Simulation summary

We ran GGA-PBEsol on Sn$_{4}$SSe$_{3}$ (P4/mmm, #123) and found that its density is 6.063 g/cm³, its mean distance to the nearest neighbour is 2.916 Å, its lattice constant a is 4.155 Å, its lattice constant c is 11.80 Å and its mean distance from the Sn site to its 6 nearest neighbours is 2.942 Å.
We ran PBE+D3(BJ) on SnSb$_{2}$O$_{6}$ (R3, #146) (+1.5% strain along [11$\bar{2}$0], no Poisson relaxation) and found that its energy relative to the unstrained cell is 0.726 meV/atom and its uniaxial stress, positive in tension is 1.069 GPa.